Crystal	Space group	System	Method	Remark	Result
low quartz (SiO2)	-	boron-on-silicon substitution next to a phosphorus-on-silicon substitution, minimum-energy configuration at every charge state	DFT (r2SCAN)	not checked against measurements	relaxation volume of the defect with charge 0 -14.0 Å3; slope of the defect formation energy versus biaxial strain in the (001) plane (tensile positive) for charge state 0 62 meV/%; dE_f/dε for uniaxial stress ∥ [100] (ε > 0 in tension, q = 0, min. over orientations) 21 meV/%; strain derivative of the defect formation energy for uniaxial stress along [100] (tensile strain positive), charge state 0, maximum over defect orientations 32 meV/%
corundum (Al2O3)	-	magnesium-on-aluminum substitution next to an interstitial hydrogen atom, minimum-energy configuration at every charge state	hybrid DFT (HSE06)	not checked against measurements	relaxation volume of the defect with charge 0 6.3 Å3; slope of the defect formation energy versus biaxial strain in the (001) plane (tensile positive) for charge state 0 -163 meV/%; dE_f/dε for uniaxial stress ∥ [100] (ε > 0 in tension, q = 0, min. over orientations) -91 meV/%; strain derivative of the defect formation energy for uniaxial stress along [100] (tensile strain positive), charge state 0, maximum over defect orientations -36 meV/%
zinc blende SiC	-	boron-on-carbon substitution next to a carbon vacancy, minimum-energy configuration at every charge state	DFT (r2SCAN)	not checked against measurements	relaxation volume of the defect with charge 0 3.5 Å3; minimum dE_f/dε over defect orientations for biaxial tensile strain in the (001) plane, charge state 0 -142 meV/%; biaxial strain coefficient of the defect formation energy ((001) plane, tensile positive), highest value over all orientations, charge state 0 80 meV/%; dE_f/dε for uniaxial stress ∥ [110] (ε > 0 in tension, q = 0, min. over orientations) -80 meV/%; strain derivative of the defect formation energy for uniaxial stress along [110] (tensile strain positive), charge state 0, maximum over defect orientations 53 meV/%
rock salt MgO	-	interstitial carbon atom, lowest-energy structure on the migration pathway	DFT (r2SCAN)	not checked against measurements	relaxation volume of the defect with charge 0 18.0 Å3
monoclinic ZrO2	P21/c	Ga on Zr's site, in its lowest form at each charge	DD-r²SCAN	not checked against measurements	charge-state -1 relaxation volume, Fermi level pinned to the valence band edge -1.2 Å3; defect relaxation volume in charge state -1 at E_F = E_CBM -1.5 Å3; formation energy shift per percent of tensile biaxial (001) strain, q = -1, at E_F = E_V 103 meV/%; strain derivative of the defect formation energy under uniaxial tension along [100], charge state -1, Fermi level at the VBM -26 meV/%
diamond cubic Si	-	interstitial zinc atom, lowest-energy structure on the migration pathway	DFT (PBEsol)	the same calculation in r2SCAN missed its lab check	relaxation volume of the defect with charge 0 8.8 Å3
wurtzite AlN	P6_3mc	interstitial hydrogen atom, minimum-energy configuration at every charge state	DFT (r2SCAN)	not checked against measurements	charge-state -1 relaxation volume, Fermi level pinned to the valence band edge 3.9 Å3; defect relaxation volume in charge state -1 at E_F = E_CBM -2.8 Å3; formation energy shift per percent of tensile biaxial (001) strain, q = -1, at E_F = E_V -120 meV/%; strain derivative of the defect formation energy under uniaxial tension along [100], charge state -1, Fermi level at the VBM -43 meV/%
β-Si3N4	-	oxygen-on-nitrogen substitution next to an interstitial oxygen atom, minimum-energy configuration at every charge state	DFT (r2SCAN)	not checked against measurements	relaxation volume of the defect with charge 0 3.0 Å3
WC	P-6m2	tungsten vacancy diffusion, diffusion of a constituent element	DFT (r2SCAN)	-	defect relaxation volume in the ground state -2.3 Å3; saddle-point relaxation volume 0.4 Å3
CuAl	C2/m	aluminum self-interstitial, displacing one copper atom from its site, cell setting with β = 125°	DFT (r2SCAN)	-	relaxation volume in a 240-site supercell 15.1 Å3; nearest defect atom–Cu distance 2.49 Å
monoclinic HfO2	P21/c	W on Hf's site next to interstitial H, in its lowest form at each charge	hybrid DFT (HSE06)	not checked against measurements	charge-state -1 relaxation volume, Fermi level pinned to the valence band edge 2.5 Å3; defect relaxation volume in charge state -1 at E_F = E_CBM 2.4 Å3
Ru2Al3	I4/mmm	aluminum vacancy, Wyckoff multiplicity 2, site symmetry 4/mmm	DFT (r2SCAN)	-	relaxation volume in a 125-site supercell -3.0 Å3